Simulation summary

With SCAN, we obtain for Co2Si in P63/mmc a mean density of states in a window of roughly ±0.2 eV centred on E_F of 0.705 states/eV per atom.